CuAuAl2Te4 [I-4]
functional: r2SCAN+rVV10
size of the Au NMR quadrupolar coupling CQ: 13.5 MHz
highest-frequency Au NQR line: 6.75 MHz